formula; symmetry; system; functional; mean density of states in a window of roughly ±0.2 eV centred on EF [states/eV per atom]
P4 Sn3; P-43m; in the unit cell of Ge₃P₄; revTPSS; 0.057